Simulation summary

We ran LC-ωPBE on an O vacancy near the interface of SiO2 on the polar faces of GaN (3.0 Å into the amorphous SiO2 from interface 1, the Ga face, (0001), of GaN against SiO2, total charge 0, reaction: among the atoms of Si-Si + a free H atom, a step that breaks Ga-O and forms Si-H) (remark: one path at one site in one model; not checked against measurements) and found that its final-state energy referenced to the neutral site and a free hydrogen atom is -1.60 eV.